Simulation summary

a free-standing (101) film of 5 cation layers cut from tetragonal (P42/nmc) HfO2, indexed on a 3.6 × 3.6 × 5.2 Å cell, with 2 × (O replaced by 2 F) on each face per 45 Å² cell | PBEsol on r2SCAN+rVV10 geometries (remark: not checked against measurements; the bare film is only metastable; it may have no barrier to the lower form; only metastable) | energy change from the bare film (per O replaced by 2 F, taking up HF and giving off H2O, negative if favorable) -2.018 eV